compound & symmetry & case & theory & remark & result \\
\hline
Zn$_{3}$Cd$_{3}$STe$_{5}$ & No. 8 & ε$_{biax}$ = -1.5% in the (001) plane & DFT (PBEsol) & - & largest S–ligand distance in the first coordination shell 2.540 Å; strain perpendicular to the (001) plane 1.053 % \\
CrSBr & No. 59 & -0.8% uniaxial strain parallel to [001] & rev-vdW-DF2 & - & largest S–ligand distance in the first coordination shell 2.394 Å; ⟨ε$_{⊥}$⟩ 0.079 % \\
RuSr$_{2}$O$_{2}$S$_{2}$ & No. 44 & ε$_{biax}$ = -1% in the (001) plane & DFT (r2SCAN) & - & largest S–ligand distance in the first coordination shell 3.366 Å; strain perpendicular to the (001) plane 0.682 % \\
beta-SnS & No. 63 & -1.2% uniaxial strain parallel to [001] & rev-vdW-DF2 & - & largest S–ligand distance in the first coordination shell 2.899 Å; ⟨ε$_{⊥}$⟩ 0.359 % \\
Pd$_{2}$Se$_{3}$S & No. 7 & under an applied pressure of 2 GPa & rev-vdW-DF2 & - & largest S–ligand distance in the first coordination shell 2.541 Å; relative volume change -7.589 % \\
Mo$_{3}$WS$_{8}$ & No. 44 & ε$_{biax}$ = -1.2% in the (010) plane & PBE+D3(BJ) & - & largest S–ligand distance in the first coordination shell 2.398 Å; strain perpendicular to the (010) plane 0.408 % \\
Mo$_{2}$SSe$_{3}$ & No. 31 & - & r2SCAN+D3(BJ) & - & largest S–ligand distance in the first coordination shell 2.407 Å \\
lanarkite (Pb$_{2}$SO$_{5}$) & - & ε$_{biax}$ = -1% in the (001) plane & DFT (r2SCAN) & - & largest S–ligand distance in the first coordination shell 1.483 Å; strain perpendicular to the (001) plane 0.876 % \\
HfSnS4 & Cmmm & -1.5% uniaxial strain along [100] & DFT (PBEsol) & - & largest S–ligand distance in the first coordination shell 2.628 Å; ⟨ε$_{⊥}$⟩ 0.225 % \\
In$_{8}$Te$_{2}$Se$_{3}$S$_{3}$ & No. 6 & ε$_{biax}$ = +1.5% in the (001) plane & PBE+D3(BJ) & - & largest S–ligand distance in the first coordination shell 2.587 Å; strain perpendicular to the (001) plane -1.225 % \\
HgZnS2 & Cm & +0.75% biaxial strain in the (010) plane & DFT (r2SCAN) & - & largest S–ligand distance in the first coordination shell 2.568 Å; strain perpendicular to the (010) plane -0.765 % \\
SnGeS$_{2}$ & No. 31 & - & rVV10 & - & largest S–ligand distance in the first coordination shell 2.693 Å \\
Fe$_{2}$GeS$_{2}$Se & No. 7 & -2.4% uniaxial strain parallel to [001] & DFT (PBEsol) & - & largest S–ligand distance in the first coordination shell 2.358 Å; ⟨ε$_{⊥}$⟩ 0.444 % \\
Ge$_{2}$SSe & No. 31 & ε$_{biax}$ = -1.6% in the (010) plane & rev-vdW-DF2 & - & largest S–ligand distance in the first coordination shell 2.478 Å; strain perpendicular to the (010) plane 0.585 % \\
FeSeS & No. 31 & - & DFT (PBEsol) & - & largest S–ligand distance in the first coordination shell 2.420 Å \\
Ge$_{2}$In$_{2}$STe$_{4}$ & No. 8 & under an applied pressure of 4 GPa & DFT (r2SCAN) & - & largest S–ligand distance in the first coordination shell 2.903 Å; relative volume change -12.97 % \\
ReMo$_{2}$TaS$_{8}$ & No. 25 & ε$_{biax}$ = -1.5% in the (010) plane & r2SCAN+D3(BJ) & - & largest S–ligand distance in the first coordination shell 2.427 Å; strain perpendicular to the (010) plane 0.220 % \\
MnCdS$_{2}$ & No. 8 & -0.8% uniaxial strain parallel to [010] & DFT (PBEsol) & - & largest S–ligand distance in the first coordination shell 2.521 Å; ⟨ε$_{⊥}$⟩ 0.298 % \\
BiSbSTe2 & Cm & +0.8% biaxial strain in the (100) plane & PBE+D3(BJ) & - & largest S–ligand distance in the first coordination shell 3.044 Å; strain perpendicular to the (100) plane -0.873 % \\
MnCdSSe & No. 8 & ε$_{biax}$ = -0.5% in the (001) plane & DFT (PBEsol) & - & largest S–ligand distance in the first coordination shell 2.543 Å; strain perpendicular to the (001) plane 0.641 % \\
MnPS$_{3}$ & No. 12 & +2.25% uniaxial strain parallel to [010] & r2SCAN+rVV10 & - & largest S–ligand distance in the first coordination shell 2.031 Å; ⟨ε$_{⊥}$⟩ -0.463 % \\
Mo$_{2}$WTaS$_{8}$ & No. 25 & +1.6% uniaxial strain parallel to [001] & PBE+D3(BJ) & - & largest S–ligand distance in the first coordination shell 2.453 Å; ⟨ε$_{⊥}$⟩ -0.251 % \\
MoW$_{3}$S$_{2}$Te$_{6}$ & No. 6 & under an applied pressure of 1 GPa & PBE+D3(BJ) & - & largest S–ligand distance in the first coordination shell 2.412 Å; relative volume change -2.095 % \\
WSnS$_{4}$ & No. 10 & under an applied pressure of 2 GPa & rev-vdW-DF2 & - & largest S–ligand distance in the first coordination shell 2.640 Å; relative volume change -4.774 % \\
SnPbSTe & No. 59 & ε = +2.4% along [001], all other strain components zero & DFT (PBE) & doubtful & largest S–ligand distance in the first coordination shell 3.159 Å \\
Sn$_{5}$SSe$_{2}$Te$_{2}$ & No. 44 & ε$_{biax}$ = +3% in the (100) plane & DFT (PBEsol) & - & largest S–ligand distance in the first coordination shell 3.153 Å; strain perpendicular to the (100) plane -1.804 % \\
HgAgAsS$_{3}$ & No. 9 & ε$_{biax}$ = -4.5% in the (001) plane & DFT (r2SCAN) & - & largest S–ligand distance in the first coordination shell 3.027 Å; strain perpendicular to the (001) plane 6.069 % \\
TlTaS3 & Pnma & +2.25% uniaxial strain along [100] & DFT (r2SCAN) & - & largest S–ligand distance in the first coordination shell 2.768 Å; ⟨ε$_{⊥}$⟩ -0.774 % \\
Al2S3 & Cc & -1.5% biaxial strain in the (001) plane & DFT (PBEsol) & - & largest S–ligand distance in the first coordination shell 2.316 Å; strain perpendicular to the (001) plane 0.559 % \\
VMo3Te2S6 & Pm & +1.6% uniaxial strain along [100] & r2SCAN+D3(BJ) & - & largest S–ligand distance in the first coordination shell 2.586 Å; ⟨ε$_{⊥}$⟩ -0.477 % \\